| Crystal | Space group | System | Theory | Remark | Substitution energy [eV] |
|---|---|---|---|---|---|
| MoN | P6_3/mmc, hexagonal | Ru_Mo center (site 1 of 2), 1 in 16 | MACE-MPA-0 (machine-learned potential) | doubtful | 1.72 |
| Ge2Sc2Te5 | P-3m1 | Sn substituting for Sc, 1 in 8 | MACE-MPA-0 (machine-learned potential) | doubtful: it includes the strain energy of another functional's geometry | 2.13 |